transition-state theory on optB88-vdW//r²SCAN+rVV10 gives butanethiol adsorbed on bare Ta(110) (1.23 nm² cell) (remark: not checked against measurements) an Arrhenius E_des for intact molecular desorption at 250 °C of 1.69 eV, a common logarithm of k_des in s⁻¹ for the molecularly adsorbed species leaving intact at 150 °C of -2.1, a common logarithm of k_des in s⁻¹ for the molecularly adsorbed species leaving intact at 250 °C of 1.7, a common logarithm of k_des in s⁻¹ for the molecularly adsorbed species leaving intact at 350 °C of 4.3 and a common logarithm of k_des in s⁻¹ for the molecularly adsorbed species leaving intact at 450 °C of 6.2. transition-state theory on optB88-vdW//r²SCAN+rVV10 gives TiCl4 adsorbed on a full inhibitor layer of (dimethylamino)trimethylsilane (bound by SiMe3(NMe2) → SiC5H14N* + ½ H2; 1.9 per nm²), less one molecule per cell, on clean Ru(0001) surface (in-plane cell area 1.57 nm²) (remark: not checked against measurements; with estimated vibrations) an Arrhenius E_des for intact molecular desorption at 250 °C of 3.10 eV, a common logarithm of k_des in s⁻¹ for the molecularly adsorbed species leaving intact at 150 °C of -19.4, a common logarithm of k_des in s⁻¹ for the molecularly adsorbed species leaving intact at 250 °C of -12.3 and a common logarithm of k_des in s⁻¹ for the molecularly adsorbed species leaving intact at 350 °C of -7.5. transition-state theory on HSE06-D3(BJ)//r²SCAN+rVV10 predicts that bis(ethylcyclopentadienyl)ruthenium adsorbed on a full inhibitor layer of butanethiol (bound by BuSH + OH* → C4H9S* + H2O; 3.0 per nm²), less one molecule per cell, on hydroxylated ZrO2(-111) in the monoclinic phase, with 4.5 bridging OH/nm² (in-plane cell area 1.33 nm²) (remark: not checked against measurements; with estimated vibrations) has an Arrhenius E_des for intact molecular desorption at 250 °C of 1.20 eV, a common logarithm of k_des in s⁻¹ for the molecularly adsorbed species leaving intact at 150 °C of 3.9, a common logarithm of k_des in s⁻¹ for the molecularly adsorbed species leaving intact at 250 °C of 6.7 and a common logarithm of k_des in s⁻¹ for the molecularly adsorbed species leaving intact at 350 °C of 8.5. transition-state theory on ωB97M-V//r²SCAN+rVV10 predicts that bis(ethylcyclopentadienyl)ruthenium adsorbed on a full inhibitor layer of bis(dimethylamino)dimethylsilane (bound by SiMe2(NMe2)2 + H* → SiC4H12N* + C2H7N; 0.7 per nm²) on methylated a-SiO2 (SiOCH model) with 2.8 Si-CH3 and 1.4 OH per nm² (in-plane cell area 1.45 nm²) (remark: not checked against measurements; one patch of a glass that a learned potential made; the slab may have a lower form; with estimated vibrations) has an Arrhenius E_des for intact molecular desorption at 250 °C of 0.77 eV, a common logarithm of k_des in s⁻¹ for the molecularly adsorbed species leaving intact at 150 °C of 9.1, a common logarithm of k_des in s⁻¹ for the molecularly adsorbed species leaving intact at 250 °C of 10.9 and a common logarithm of k_des in s⁻¹ for the molecularly adsorbed species leaving intact at 350 °C of 12.0. transition-state theory on ωB97M-V//r²SCAN+rVV10 predicts that (cyclopentadienyl)tris(dimethylamido)hafnium adsorbed on a full inhibitor layer of hexanethiol (bound by HexSH + OH* → C6H13S* + H2O; 4.2 per nm²), less one molecule per cell, on a-HfO2 slab with 6.7 surface OH per nm² (in-plane cell area 1.19 nm²) (remark: not checked against measurements; one patch of a glass that a learned potential made; the reference layer relaxed to a lower form; with estimated vibrations) has an Arrhenius E_des for intact molecular desorption at 250 °C of 0.96 eV, a common logarithm of k_des in s⁻¹ for the molecularly adsorbed species leaving intact at 150 °C of 7.6, a common logarithm of k_des in s⁻¹ for the molecularly adsorbed species leaving intact at 250 °C of 9.8 and a common logarithm of k_des in s⁻¹ for the molecularly adsorbed species leaving intact at 350 °C of 11.3. transition-state theory on rev-vdW-DF2//r²SCAN+rVV10 gives bis(cyclopentadienyl)dimethylhafnium adsorbed on clean C54-TiSi2(001) (in-plane cell area 1.57 nm²) (remark: not checked against measurements; a lower, reacted state exists; the slab has a lower form) an Arrhenius E_des for intact molecular desorption at 250 °C of 1.27 eV, a common logarithm of k_des in s⁻¹ for the molecularly adsorbed species leaving intact at 150 °C of 2.7, a common logarithm of k_des in s⁻¹ for the molecularly adsorbed species leaving intact at 250 °C of 5.6, a common logarithm of k_des in s⁻¹ for the molecularly adsorbed species leaving intact at 350 °C of 7.5 and a common logarithm of k_des in s⁻¹ for the molecularly adsorbed species leaving intact at 450 °C of 8.9. transition-state theory on r²SCAN+rVV10 gives diethyl sulfide adsorbed on bare TiN(100) surface (in-plane cell area 1.16 nm²) (remark: not checked against measurements) an Arrhenius E_des for intact molecular desorption at 250 °C of 0.97 eV, a log10 A (s⁻¹), molecular desorption, 250 °C of 16.8, a common logarithm of k_des in s⁻¹ for the molecularly adsorbed species leaving intact at 150 °C of 5.2, a common logarithm of k_des in s⁻¹ for the molecularly adsorbed species leaving intact at 250 °C of 7.4, a common logarithm of k_des in s⁻¹ for the molecularly adsorbed species leaving intact at 350 °C of 8.9 and a common logarithm of k_des in s⁻¹ for the molecularly adsorbed species leaving intact at 450 °C of 10.0. transition-state theory on rev-vdW-DF2//r²SCAN+rVV10 predicts that (cyclopentadienyl)trimethoxohafnium adsorbed on a full inhibitor layer of butanethiol (bound by BuSH → C4H9* + S* + ½ H2; 2.7 per nm²), less one molecule per cell, on bare W(110) (1.48 nm² cell) (remark: not checked against measurements; with estimated vibrations) has an Arrhenius E_des for intact molecular desorption at 250 °C of 0.77 eV, a common logarithm of k_des in s⁻¹ for the molecularly adsorbed species leaving intact at 150 °C of 9.1, a common logarithm of k_des in s⁻¹ for the molecularly adsorbed species leaving intact at 250 °C of 10.9 and a common logarithm of k_des in s⁻¹ for the molecularly adsorbed species leaving intact at 350 °C of 12.1.